Simulation summary

compound & symmetry & system & theory & remark & result \\
\hline
AlZnON & Pmc2$_1$ & - & G₀W₀@r²SCAN & - & calculated band gap by G0W0 4.11 eV \\
V$_5$O$_{12}$ & P2$_1$/c & - & r²SCAN+U & - & shear modulus 34 GPa; Young's modulus 83 GPa \\
LaC$_2$IO$_6$ & C2/c & - & evGW0 & - & calculated band gap 5.98 eV \\
scandium oxysulphide(10-10) & P6$_3$/mmc & - & r²SCAN+rVV10 & - & ionization potential 6.01 eV \\
1T-HfS2 & P-3m1 & no spin & rev-vdW-DF2 & - & volume 22.1 Å³/atom \\
Ba16Co15SbO48 & P-1 & - & r²SCAN+U & - & formation energy -1.99 eV/atom \\
ordered AlAs$_{0.5}$P$_{0.5}$ & P-4m2 & krypton interstitial & r²SCAN, against HSE06's band edges & - & defect's donor level, below the conduction-band bottom 0.78 eV; defect's deepest level, from the nearer band edge 0.95 eV \\
C$_2$SO$_4$F$_4$(110) & P2$_1$/c & - & r²SCAN+rVV10 & - & surface energy 0.11 J/m2 \\
orthorhombic bismuth orthotantalate & - & sulfur interstitial & the study of a defect (r²SCAN, against HSE06's band edges) & - & defect's formation energy in mid-gap, under the growth that favours it 2.64 eV; interstitial's formation energy in mid-gap, from its element 2.47 eV \\
SnZr$_3$N & Cmcm & - & DFT-r2SCAN & - & density 7.35 g/cm³; energy above competing phases -7 meV/atom; cohesive energy 6.17 eV/atom; states at Fermi level 0.39 per eV per atom \\
PbNb12Se16 & P-1 & - & r²SCAN+rVV10 & - & formation energy -0.98 eV/atom \\
WTa$_7$Ba$_8$O$_{16}$N$_8$ & P4mm & - & DFT-r2SCAN & - & formation energy -2.55 eV/atom \\
InSbSe & Pm & (102) surface & r²SCAN+rVV10 & may be polar & surface energy 0.33 J/m2 \\
Ta$_3$FeS$_6$ & P6$_3$22 & - & r²SCAN+U & - & largest atomic moment 3.43 μB; magnetisation 0.23 T; size of the spin polarisation at Fermi level 26 %; lead of parallel spins over the best other order 7 meV per magnetic atom \\
Li2Zr6BCl15 & I4/mmm & - & r²SCAN+rVV10 & - & density 3.51 g/cm³; energy above competing phases -20 meV/atom; cohesive energy 4.82 eV/atom \\
Al$_{27}$AgCu$_8$As$_{18}$Se$_{18}$(100) & P-4m2 & - & DFT-r2SCAN & may be polar & surface energy 0.72 J/m2 \\
Rh$_5$WTi$_6$ & Cmmm & - & DFT-r2SCAN & - & density 9.18 g/cm³; energy above competing phases 9 meV/atom; cohesive energy 5.97 eV/atom; states at Fermi level 0.93 per eV per atom \\
Hf$_8$N$_5$ & P-4m2 & - & DFT-r2SCAN & - & shear modulus 92 GPa; Young's modulus 242 GPa \\
ordered Mg$_{0.75}$Zn$_{0.25}$S & P-43m & - & DFT-r2SCAN & - & density 2.54 g/cm³; energy above competing phases 32 meV/atom; cohesive energy 3.76 eV/atom \\
NiTa$_5$(101) & C2/m & no spin & DFT-r2SCAN & - & work function 4.59 eV \\
AuCdCuSiSe$_2$S$_2$ & P2$_1$ & - & DFT-HSE06 & - & calculated least direct gap 2.41 eV \\
ordered Sr$_{0.75}$Ca$_{0.25}$O & Pm-3m & - & PBE0 & - & electronic permittivity 3.36; lowest optical vibration at Γ 94 cm⁻¹; highest vibration at Γ, with the longitudinal shift 500 cm⁻¹ \\
diantimony tritelluride & C2/m & bromine interstitial & a hydrogen-like model (on r²SCAN+rVV10's band mass) & a hydrogen-like estimate & defect's acceptor level, above the valence-band top 0.00 eV; defect's deepest level, from the nearer band edge 0.00 eV \\
cadmium tin nitride & Pmc2$_1$ & - & DFT-r2SCAN & - & volume 15.6 Å³/atom \\